Calculated properties

Crystal & System & Method & Remark & Unrelaxed removal energy of neutral O (all atoms fixed) [eV] \\
\hline
fluorinated monoclinic HfO$_2$(001) with a bridging-F coverage of 7.6 nm⁻² & recoil ejection of O from the surface, O recoil at polar 25° from the outward normal, random open azimuth, O 0.21 Å below the topmost atom with 2 bonds to surface Hf atoms, 1.06 nm² slab cell, 0 K & HSE06 on r2SCAN geometries & not checked against measurements & 9.47 \\